First-principles data

## amorphous SiO2 with 4.1 OH/nm², bis(tert-butylimido)bis(dimethylamido)molybdenum adsorbed on a full inhibitor layer of butylphosphonic acid (bound by BuPO3H2 + OH* → PC4H10O3* + H2O; 3.4 per nm²), simulation cell cross-section 1.45 nm²
transition-state theory on HSE06-D3(BJ)//r2SCAN+rVV10 results
remark: not checked against measurements; one patch of a glass that a learned potential made; the slab has a lower form; with estimated vibrations
Arrhenius activation energy of molecular desorption (250 °C): 0.88 eV
log10 of the rate constant of molecular desorption in s⁻¹ (150 °C): 9.2
log10 of the rate constant of molecular desorption in s⁻¹ (250 °C): 11.3
log10 of the rate constant of molecular desorption in s⁻¹ (350 °C): 12.6

## bare tungsten(110), butyltrihydroxysilane adsorbed, simulation cell cross-section 1.13 nm²
transition-state theory on rev-vdW-DF2//r2SCAN+rVV10 results
remark: this method missed its lab check on desorption; the adsorbed molecule has a nearly broken bond
Arrhenius activation energy of molecular desorption (250 °C): 1.79 eV
log10 of the rate constant of molecular desorption in s⁻¹ (150 °C): -0.6
log10 of the rate constant of molecular desorption in s⁻¹ (250 °C): 3.6
log10 of the rate constant of molecular desorption in s⁻¹ (350 °C): 6.3
log10 of the rate constant of molecular desorption in s⁻¹ (450 °C): 8.3

## amorphous Si3N4 with surface densities of 4.3 NH2 and 4.3 NH per nm², butylamine adsorbed, simulation cell cross-section 1.16 nm²
transition-state theory on optB88-vdW//r2SCAN+rVV10 results
remark: not checked against measurements; one patch of a glass that a learned potential made; the slab has a lower form
Arrhenius activation energy of molecular desorption (250 °C): 0.81 eV
log10 of the rate constant of molecular desorption in s⁻¹ (150 °C): 8.8
log10 of the rate constant of molecular desorption in s⁻¹ (250 °C): 10.6
log10 of the rate constant of molecular desorption in s⁻¹ (350 °C): 11.9
log10 of the rate constant of molecular desorption in s⁻¹ (450 °C): 12.7